Within TASK, the Ba2CaS3(100) surface (space group Immm, #71) (6.4 Å film) is found to have an EA of 0.8 eV. Within DFT-PBEsol, the CrPd8(100) surface (space group I4/mmm, #139) (8.2 Å film) (remark: not the ground state) is found to have a work function φ of 4.9 eV. Within DFT-HSE06, CoPtSe4 (space group P2/m, #10) (remark: doubtful: it includes the strain energy of another functional's geometry) is found to have a formation energy per atom of -0.4 eV atom⁻¹. Within DFT-PBEsol, the NiAu4(110) surface (space group I4/m, #87) (4.5 Å film) is found to have a specific surface energy of 1.4 J/m2.